{"formula": "Si(100)-(2×1), with one H on each dimer atom", "case": "etch step (*Si)SiH3 + H(g) → *Si• + SiH4(g) (H• breaking the last Si-Si back bond; once the site has reacted with 2 H2), 1.18 nm² cell", "xc": "r²SCAN+rVV10", "zero-point correction to the reaction energy (from the separated reactants to the separated products) [eV]": 0.14}
{"formula": "gaseous HfBr", "case": "name: hafnium monobromide", "xc": "ωB97M-V without VV10//ωB97X-D3(BJ)", "remark": "not checked against measurements", "mean static electronic polarizability [Å³]": 15.1}
{"formula": "the reaction MoO2Br2* → MoOBr2* + O* on Mo(110) precovered with 8.0 O per nm²", "case": "1.12 nm² cell", "xc": "harmonic transition-state theory on r²SCAN+rVV10//rev-vdW-DF2", "remark": "the same calculation in rev-vdW-DF2 missed its lab check on clean surfaces' barriers; the barrier may be far too high, as the path may not begin at the reactant's lowest pose; the saddle has no imaginary mode on a rigid slab; the layer rearranges into a higher form than its reference, and a lower one may exist", "log10 of the backward rate constant in s⁻¹ (300 °C, per site at unit coverages)": 8.3, "log10 of the reaction probability per collision from the gas (300 °C, if the layer doesn't block it)": 0.0}
{"formula": "NiF₂* on the Ni-terminated δ-Ni₂Si(100) surface (axes b < a < c)", "xc": "RPBE//rev-vdW-DF2", "remark": "the same calculation in rev-vdW-DF2 missed its lab check on binding energies; a pose with a barely broken bond is lower; some starts fell apart, so it may be short-lived", "harmonic free energy of adsorption at 10 Pa (200 °C) [eV]": -0.75, "harmonic free energy of adsorption at 10 Pa (300 °C) [eV]": -0.50, "harmonic free energy of adsorption at 10 Pa (400 °C) [eV]": -0.25}
{"formula": "the gas-phase dissociative ionization e⁻ + Al(SiH3)Cl → Al(SiH3)⁺ + Cl + 2 e⁻", "xc": "B2GP-PLYP-D3(BJ)//ωB97X-D3(BJ)", "remark": "not checked against measurements", "thermochemical threshold energy at 0 K [eV]": 11.07}
{"formula": "Ni-doped monoclinic HfO₂ (P21/c) with Ni on 3.12% of cation sites and charge-compensating vacancies on 1.56% of O sites", "case": "relaxed lattice parameters and positions (zero stress), one Hf₃₁NiO₆₃ SQS, no configurational averaging", "xc": "DFT (PBEsol)", "remark": "not checked against measurements", "energy relative to the polar Pca21 phase [meV per formula unit]": -52.8}
{"formula": "dried non-crystalline SiO₂ with strained, surface-exposed Si and free OH at an areal density of 1.4 nm⁻²", "case": "S atom (in CH3O3S; bonded to 3 O and C) of reacted MeSO3H (split into CH3O3S (on Si) and H (on O)), 0.69 nm⁻² coverage", "xc": "PBEsol ΔSCF on r²SCAN+rVV10 geometries", "remark": "its lab check passed, but had no case like this; one small patch, and a learned potential made the glass; the surface is metastable, as it has a lower form; other products may be lower", "core-level S 2p3/2 binding energy (from the vacuum level of the adsorbate-free surface, calibrated to one measured line) [eV]": 174.54}
{"formula": "CaF2", "sg": "Fm-3m", "case": "fluorite-type structure, in tension along [100], other stresses relaxed", "xc": "RPBE", "true tensile stress (at 1% tensile strain) [GPa]": 1.28, "true tensile stress (at 2.5% tensile strain) [GPa]": 3.14, "true tensile stress (at 5% tensile strain) [GPa]": 6.11, "true tensile stress (at 7.5% tensile strain) [GPa]": 8.94, "true tensile stress (at 10% tensile strain) [GPa]": 11.6}
{"formula": "reaction Sn(NH₂)₃(g) → Sn(NH₂)₂(g) + NH₂(g)", "xc": "ωB97M-V//ωB97X-D3(BJ)", "remark": "not checked against measurements", "bond dissociation energy at 0 K [eV]": 1.22}
{"formula": "amorphous In-Zn-O with In:Zn = 1:3", "case": "In atom (bonded to 6 O; 2.81 Å from the defect) at interstitial H (charge +1; as a hydroxyl; nearest metals Zn at 2.1 Å, Zn at 2.4 Å, In at 2.6 Å, In at 2.7 Å and Zn at 2.7 Å)", "xc": "r2SCAN meta-GGA", "remark": "not checked against measurements; a learned potential made the glass; includes a lasting rearrangement of the glass; without the cell's charged background, about 0.2 eV higher per unit of positive charge; with the core hole its sign may differ", "initial-state In 1s binding-energy shift (relative to its element's mean in the defect-free film) [eV]": -0.17, "initial-state In 1s binding-energy shift (relative to the same atom without the defect) [eV]": 0.22}
{"formula": "interstitial Mg atom in a-SiOₓ (x = 1.5)", "case": "defect charge 0, energetically preferred site of each cell, arithmetic mean over cells", "xc": "DD-PBE0 on r²SCAN geometries", "remark": "not checked against measurements; the glass is a bond-switching model; the glass settled further in some cells", "solution energy (against a free Mg atom) [eV]": -0.40}
{"formula": "a-TiO₂ slab with 4.1 surface OH per nm²", "case": "reaction C5H7O2* + H2 → Hacac + H* at a full inhibitor layer of acetylacetone (enol) (bound by Hacac + OH* → C5H7O2* + H2O; 2.0 per nm²), simulation cell cross-section 1.46 nm²", "xc": "rev-vdW-DF2//r²SCAN+rVV10", "remark": "r2SCAN+rVV10 missed its lab check on layers' densities and losses; one patch of a glass that a learned potential made", "activation barrier (from the adsorbed state) [eV]": 1.56, "transition-state energy (relative to the separated reactants) [eV]": 1.44, "reaction energy (from the separated reactants to the adsorbed products) [eV]": 1.43, "reaction energy (from the separated reactants to the separated products) [eV]": 2.09, "desorption energy of the gaseous product [eV]": 0.65}
{"formula": "SiO₂ layer on the 4H-SiC(11̄00) surface", "case": "Si atom (bonded to 1 O at 1.64 Å and 3 C at 1.85 to 1.91 Å; 1.8 Å from the defect's centre; 0.1 Å into the 4H-SiC from the interface) at a C dangling bond (backed by three Si) (charge 0; spin moment 1 μB; 0.4 Å into the 4H-SiC from the interface) in a stack", "xc": "HSE06 ΔSCF", "remark": "atoms' shifts narrowly missed their lab check; one small model of the interface; the mean of any spin-split line; the frozen core made Si's shifts 12% too large in test molecules", "core-level Si 2p binding-energy shift (relative to the same atom without the defect) [eV]": -0.05}
{"formula": "an O vacancy near the interface of amorphous HfO2 on amorphous In3GaZn2O8", "case": "2.0 Å into the amorphous In3GaZn2O8 from interface 2, total charge +1, reaction: H in the O vacancy → the vacancy + H on a nearby anion", "xc": "r2SCAN meta-GGA", "remark": "one path at one site in one model; may include a change elsewhere in the stack; an end point may not be fully relaxed; not checked against measurements", "forward barrier [eV]": 1.36, "reverse barrier [eV]": 1.20, "reaction energy (final less initial state) [eV]": 0.16}
{"formula": "double Se vacancy on adjacent sites, one on each face of the sheet, in unsupported monolayer 1T-SnSe₂", "xc": "r²SCAN+rVV10", "remark": "depends on the cell's size; not checked against measurements", "binding energy (positive if they attract) (between neutral defects) [eV]": 1.00}
{"formula": "amorphous In-Zn-O with In:Zn = 5:1", "case": "Zn atom (bonded to 4 O; 2.37 Å from the defect) at interstitial H (charge -1; as a hydroxyl; nearest metals Zn at 2.4 Å, Zn at 2.5 Å, In at 2.7 Å, In at 2.7 Å and In at 3.5 Å)", "xc": "r2SCAN meta-GGA", "remark": "not checked against measurements; a learned potential made the glass; it may ionize in a larger cell; metals trap two of the electrons, and in HSE06 such forms are almost never as stable as charge +1; includes a lasting rearrangement of the glass; without the cell's charged background, about 0.2 eV higher per unit of positive charge; with the core hole its sign may differ", "initial-state Zn 1s binding-energy shift (relative to its element's mean in the defect-free film) [eV]": -0.06, "initial-state Zn 1s binding-energy shift (relative to the same atom without the defect) [eV]": 0.03}
{"formula": "Mn substituting for Al at the Σ5 (310)[001] symmetric tilt grain boundary in CsCl-type IrAl", "case": "substituting for Al 1.3 Å from the boundary plane, one solute atom per 0.85 nm²", "xc": "r2SCAN meta-GGA", "remark": "not checked against measurements", "segregation energy from a substitutional site in bulk IrAl (negative if bound) [eV]": 0.06}
{"formula": "an O vacancy with added S near the interface of amorphous HfO2 on amorphous In2O3", "case": "2.0 Å into the amorphous HfO2 from interface 1", "xc": "HISS", "remark": "one site in one model; includes a wider rearrangement of the stack; the same calculation in HSE06 missed its lab check", "transition level above valence band of amorphous In2O3 (+4/+2) [eV]": 2.39}
{"formula": "gas-phase dissociative ionization e⁻ + SbHMe2 → SbHMe⁺ + CH3 + 2 e⁻", "xc": "B2GP-PLYP-D3(BJ)//ωB97X-D3(BJ)", "remark": "not checked against measurements", "thermochemical threshold energy at 0 K [eV]": 10.38}
{"formula": "the aqueous reaction CH3C(O)OOH + GeH(OH)(GeH3)2 → CH3COOH + Ge(OH)2(GeH3)2", "case": "undissociated molecules at 1 mol/L in pure water, no explicit solvent", "xc": "DLPNO-CCSD(T)/CBS//B3LYP-D4 plus ωB97M-V/SMD solvation", "remark": "checked against only a few measurements", "Gibbs energy of reaction at 25 °C [kJ/mol]": -386.0}
{"formula": "the gas-phase reaction [La(SMe)3]2 → 2 La(SMe)3", "xc": "a collision-limit estimate on PBE0-D3(BJ)", "remark": "not checked against measurements", "log10 of an upper bound on the high-pressure rate constant in s⁻¹ (200 °C)": -11.2, "log10 of an upper bound on the high-pressure rate constant in s⁻¹ (300 °C)": -5.9, "log10 of an upper bound on the high-pressure rate constant in s⁻¹ (400 °C)": -2.2}
{"formula": "SiH₃Cl on hydroxylated monoclinic ZrO₂(1̄11) with 4.5 bridging OH per nm²", "case": "0.75 intact molecules per nm²", "xc": "rev-vdW-DF2//r²SCAN+rVV10", "remark": "not checked against measurements; a bond of the surface opens", "adsorption energy (negative if bound) [eV]": -1.26}
{"formula": "hydroxylated m-HfO₂(1̄11) with terminal and bridging OH coverages of 2.3 and 2.3 nm⁻²", "case": "surface O atom (bonded to Hf, and to Hf of the adsorbate; level with the adsorbate-free surface's top heavy atom) beside the adsorbed product of the step (O)2Hf(NEtMe)2* + H2O → (O)2Hf(NEtMe)(OH)* + HNEtMe (earlier: Hf(NEtMe)4 binds at O-H and loses NEtMe as HNEtMe, then the grafted group loses NEtMe as HNEtMe to another O-H), 0.76 nm⁻² coverage", "xc": "HSE06 ΔSCF on r²SCAN+rVV10 geometries", "remark": "its lab check passed, but had no case like this; the product may have lower forms", "core-level O 1s binding energy (from the vacuum level of the adsorbate-free surface, calibrated to one measured line) [eV]": 534.56, "core-level O 1s binding-energy shift (relative to the substrate's own line) [eV]": -0.63}
{"formula": "product complex of the gas-phase reaction Si(CH3)3(NHSi(CH3)3) + Si(OH)3(Si(OH)3) → Si(CH3)3(Si(OH)3) + Si(CH3)3(NHSi(OH)3)", "case": "singlet; second reactant: a molecular model of an oxygen vacancy, which is an Si-Si bond; surface modeled: silica", "xc": "PBE0-D3(BJ)//ωB97X-D3(BJ)", "remark": "not checked against measurements", "enthalpy at 298 K relative to the separated reactants [kJ/mol]": -76.9}